Computed values

W3Ti (P4/mmm) by PBEsol+DMFT => largest long-lived d-shell local moment in the paramagnetic state 0.084 Bohr magnetons, maximum short-time (τ = 0) d-shell moment 1.588 Bohr magnetons, quasiparticle mass enhancement 1/Z 1.042